1. alpha-quartz silica, F_O-P_Si, charge +1, spin 1/2, about C1 symmetry, nucleus: O with 1 P at 1.54 Å and 1 Si at 1.69 Å, 1.54 Å from the atom with the most spin: HSE06 (remark: this charge is never the stable one) ¹⁷O A-tensor eigenvalue of smallest magnitude -22.7 MHz, ¹⁷O HFC principal value A_ii (second largest in magnitude) -24.1 MHz, principal component of A(¹⁷O) with the largest absolute value -83.3 MHz, core-polarization contribution to the ¹⁷O isotropic hyperfine coupling constant 15.5 MHz
2. o-hafnium oxide (space group Pca21), C_O-V_O, charge -1, spin 1/2, on the O site with 3 Hf at a mean 2.10 Å and the O site with 4 Hf at a mean 2.18 Å, about C1 symmetry, nucleus: O with 3 Hf at 2.06 to 2.16 Å, 2.09 Å from the atom with the most spin: HSE06 (remark: this charge is never the stable one; the electron may be partly the host's own) ¹⁷O A-tensor eigenvalue of smallest magnitude -7.14 MHz, ¹⁷O HFC principal value A_ii (second largest in magnitude) -7.48 MHz, principal component of A(¹⁷O) with the largest absolute value -15.6 MHz, core-polarization contribution to the ¹⁷O isotropic hyperfine coupling constant 1.90 MHz